{"formula": "orthorhombic Cr-Fe-Al compound CrFe3Al2", "sg": "Cmmm, #65", "case": "(021) face, terminated by half a plane of Fe, with Cr beneath", "xc": "r2SCAN", "workfunction [eV]": 3.98}